Hf2 S2 Se1 Te1, nanosheet, biaxial in-plane strain ε = +0.5% | PET-MAD-S 1.6+D3(BJ) (machine-learned potential) | energy relative to the unstrained cell 0.475 meV/atom | mean in-plane stress, positive in tension 0.372 N/m
Hg1 S1 in F-43m, fixed HgSe cell | LDA | longitudinal speed of sound in a polycrystal 2.957 km/s | transverse speed of sound in a polycrystal 1.685 km/s | elastic Debye temperature 183.7 K [measured: unstrained Hg1 S1 (cinnabar, P3121): longitudinal speed of sound = 2.4 km/s, transverse speed of sound = 1.27 km/s; unstrained Hg1 S1 (phase not stated): Debye temperature = 152 K (calorimetric, extrapolated to 0 K)]
Mo1 N2 Ta1 in P-6m2 | PBE | density of states within about 0.2 eV of the Fermi level 0.466 states/eV per atom | mean Fermi velocity 4.662 10⁵ m/s
Al4 Cu2 Ni1 Pt1 in Pmmm, (001)-plane biaxial strain: -2% | PBE | density of states within about 0.2 eV of the Fermi level 0.258 states/eV per atom | energy relative to the unstrained cell 2.960 meV/atom | mean in-plane stress, positive in tension -1.391 GPa
ordered Ga0.5Al0.5Sb in C2/m, (001)-plane biaxial strain: -1% | r2SCAN | volume 23.0 Å³ per atom
Br3 Cl3 K2 Te1 in R3m | PBEsol | volume 30.8 Å³ per atom
Al5 Cu1 in P-3m1 | WC | density of states within about 0.4 eV of the Fermi level 0.365 states/eV per atom
PrCoP2 in Cmce | PBE | volume 17.8 Å³ per atom
ordered Ge0.2Si0.8 in R-3m, uniaxial strain ∥ [1-100]: -0.75% | PBE | lattice constant c 47.82 Å | density 2.937 g/cm³ | mean distance to the nearest neighbour 2.371 Å | shortest distance from Ge to its first shell of neighbours 2.392 Å | longest distance from Ge to its first shell of neighbours 2.483 Å | mean transverse strain 0.148 %
C2 Mo1 V1 in P4/mmm | PBE | elastic constant C13 148.1 GPa | elastic constant C33 672.1 GPa | elastic constant C44 157.0 GPa | Poisson's ratio (Hill average) 0.247 | longitudinal speed of sound in a polycrystal 8.927 km/s | transverse speed of sound in a polycrystal 5.176 km/s
Ag3 V1 in Pm-3m, uniaxial strain ∥ [111]: -1% | PW91 | density of states within about 0.2 eV of the Fermi level 0.705 states/eV per atom | mean Fermi velocity 3.340 10⁵ m/s | spin polarisation near the Fermi level 32.30 % | largest spin moment on one atom 2.618 μB
B1 Co1 Ni1 in Fmmm | SevenNet-0 (machine-learned potential) (remark: without LO-TO splitting) | highest zone-center phonon frequency 501 cm⁻¹
Ca1 Hf2 O6 Sr1 in Pmm2 | PBEsol | calculated band gap 3.84 eV
B1 N2 Na3 in P21/c, (100)-plane biaxial strain: -1.6% | HSE06@PBE | calculated smallest direct gap 3.108 eV
ordered Ta0.5Nb0.5Sb in Imm2, +1.6% biaxial strain in (100), no Poisson relaxation | PBEsol | mean distance to the nearest neighbour 2.796 Å | shortest distance from Nb to its first shell of neighbours 2.791 Å | longest distance from Nb to its first shell of neighbours 2.806 Å
O2 Sn1 Zn1 in R-3m, pressurized to 12 GPa | PET-OMat-S (machine-learned potential) | volume 12.1 Å³ per atom